Calculated properties

formula; space group; functional; remark; energy of mixing from Rh5NiAl6 and Co5NiAl6 in the Immm structure [meV/atom]
Co₃Rh₂NiAl₆; Immm; HISS; doubtful: the cells may be in different spin or electronic states, so their differences needn't come from the stated change; 110.7
Co2Rh3NiAl6; Immm; HSE06; doubtful: the cells may be in different spin or electronic states, so their differences needn't come from the stated change; 52.34